Simulation summary

BiPt5Se3 (Pc); DFT (r2SCAN); enthalpy of formation -0.29 eV atom⁻¹
Aurivillius-phase La₂Bi₂Ti₃O₁₂; hybrid DFT (HSE06); volume per atom 12.6 A^3/atom
cubic W₃Al (Pm-3n, cubic); DFT (r2SCAN); enthalpy of formation -0.08 eV atom⁻¹
(331)-oriented cubic ScRu₂Sb surface (Fm-3m, cubic); DFT-PBEsol; E_surf 2.16 J/m^2
monoclinic BaYAlTiO₆ (Pc, monoclinic); at 0 K, r²SCAN; largest clamped electro-optic coefficient 35.40 pm/V; max. n³r^S 377.5 pm/V; largest clamped electro-optic figure of merit n³r/ε with ε along the field 4.64 pm/V
LiI (P4/nmm); hybrid DFT (HSE06); calculated bandgap energy 5.14 eV [expt.: LiI (NaCl structure, Fm-3m): band gap 6.1 eV]
(123)-oriented tetragonal BeMoO₄ surface (I-4, tetragonal); DFT (r2SCAN); E_surf 0.44 J/m^2
Tl2ZnO2 (P3m1); rev-vdW-DF2; volume per atom 17.9 A^3/atom